Simulation summary

crystal	space group	system	theory	result
InGaPSb	P3m1	-1.2% biaxial strain in the (0001) plane	GGA-PBEsol	cell length a 4.174 angstrom; lattice constant c 6.998 angstrom; ρ_calc 5.303 g/cc; ⟨dNN⟩ 2.469 angstrom; shortest Sb nearest-neighbour distance 2.599 angstrom; largest Sb–ligand distance in the first coordination shell 2.816 angstrom
scandium indium aluminum nitride ScInAl2N4	P2/m	-	GGA-PBE	cell length a 5.293 angstrom; unit-cell edge length b 3.084 angstrom; lattice constant c 5.370 angstrom; ρ_calc 5.410 g/cc; ⟨dNN⟩ 2.125 angstrom; β angle of the conventional unit cell 109.2 °
zirconium nickel silicide ZrNiSi2	Pmn21	-	GGA-PBE	cell length a 3.876 angstrom; unit-cell edge length b 5.719 angstrom; lattice constant c 5.228 angstrom; ρ_calc 5.905 g/cc; ⟨dNN⟩ 2.465 angstrom
HfNb5N6	C2/m	-	GGA-PBE	cell length a 16.23 angstrom; unit-cell edge length b 3.115 angstrom; lattice constant c 5.512 angstrom; ρ_calc 9.142 g/cc; ⟨dNN⟩ 2.196 angstrom; β angle of the conventional unit cell 108.6 °